At the r2SCAN+rVV10 level, As$_5$Te$_{50}$Se$_{45}$ glass (at.%) (remark: a learned potential made the glass; this method failed its lab check; its conductivities tend to be low) shows a Allen-Feldman thermal conductivity at 300 K of 0.142 W/(m K) and a thermal diffusivity at 300 K of 0.117 mm²/s.
According to r2SCAN+rVV10, In$_2$O$_3$–Ga$_2$O$_3$–HfO$_2$ glass (49.5 mol% In$_2$O$_3$, 33.9 mol% Ga$_2$O$_3$, 16.5 mol% HfO$_2$) (remark: a learned potential made the glass; this method failed its lab check; its conductivities tend to be low) has a Allen-Feldman thermal conductivity at 300 K of 0.797 W/(m K) and a thermal diffusivity at 300 K of 0.316 mm²/s.
At the r2SCAN+rVV10 level, Al$_2$O$_3$–La$_2$O$_3$–HfO$_2$ glass (39 mol% Al$_2$O$_3$, 30.5 mol% La$_2$O$_3$, 30.5 mol% HfO$_2$) (remark: a learned potential made the glass; this method failed its lab check; its conductivities tend to be low) shows a Allen-Feldman thermal conductivity at 300 K of 0.777 W/(m K) and a thermal diffusivity at 300 K of 0.347 mm²/s.
At the r2SCAN+rVV10 level, amorphous As17Ge16Se67 (remark: a learned potential made the glass; this method failed its lab check; its conductivities tend to be low) shows a Allen-Feldman thermal conductivity at 300 K of 0.142 W/(m K) and a thermal diffusivity at 300 K of 0.109 mm²/s.